Calculated properties

Pd₅InAl₂ [Pbam] / RPBE / ΔE_H (RPBE) -0.37 eV
MgIrGe (1 0 1) surface [Pnma] / RPBE / ΔE_H (RPBE) -0.66 eV / adsorption energy of OH calculated with the RPBE functional -0.99 eV / RPBE adsorption energy difference ΔE_H − ΔE_OH 0.33 eV
Pd₁₉Tl₅ (3 1 2) surface [Pmmm] / RPBE / ΔE_H (RPBE) -0.48 eV / adsorption energy of OH calculated with the RPBE functional 0.76 eV / RPBE adsorption energy difference ΔE_H − ΔE_OH -1.24 eV
Sb₃Se₂ (0001) surface [R3̄m] / RPBE / ΔE_H (RPBE) 0.01 eV